First-principles data

CsCl-type LuPd in Pm-3m | phonons alone in r2SCAN, at 300 K | electronic mean free path ℓ at T = 300 K calculated with r²SCAN: 10.9 nm
KSr2Ta3O10 in Amm2 | HSE | average volume per atom: 14.7 Å3/atom
Sc2CuAl3 in R-3m | GGA-PBEsol | electron-phonon-coupling-weighted log-average phonon energy: 22.2 meV | product λ⟨ω²⟩ of EPC constant and mean square phonon frequency: 194 meV²
LaAl in Cmcm | r²SCAN | average volume per atom: 26.6 Å3/atom
anti-K2NiF4-type Ba4As2O | r2SCAN+rVV10 | average volume per atom: 32.5 Å3/atom
BaPtBi in P63/mmc | r²SCAN | E_form: -0.87 eV/atom
Au3ScBr6 in P312 | r²SCAN | calculated band-gap energy: 1.93 eV
Ba4SnW2O12 in R-3m | GGA-PBEsol | average volume per atom: 13.9 Å3/atom
Be2SbN3 in Cmc21 | a calculation of effective masses (r2SCAN on HSE06's structure, without spin-orbit coupling) | direction-averaged hole mass: 1.04 m0 | conduction-band density of states effective mass: 0.33 m0 | electron effective mass in the lightest direction: 0.34 m0 | heaviest principal electron mass: 0.36 m0 | vertical energy gap from the conduction band edge to the next band up: 1.47 eV | m*_DOS,h: 1.26 m0
CaMnAsH in P4/nmm | r²SCAN | average volume per atom: 16.9 Å3/atom
Be2AlB2 in I4/mmm | r²SCAN | net spin moment: 0.00 μB/atom
KNa2AgBr4 in P4/mmm | r2SCAN+rVV10 (remark: without LO-TO splitting) | highest Γ-point phonon frequency: 214 cm-1
LiPt2Cu in P-6m2 | r²SCAN | average volume per atom: 13.7 Å3/atom
SnBiPo in P4/nmm, wavelength: 250, thickness: 10 | r2SCAN, from the optical spectrum | conduction-electron plasma energy: 6.63 eV
rubidium lead fluoride in R3c | HSE | calculated min. direct gap: 5.64 eV
PbHgSeCl2 in Cmcm | r²SCAN | average volume per atom: 27.2 Å3/atom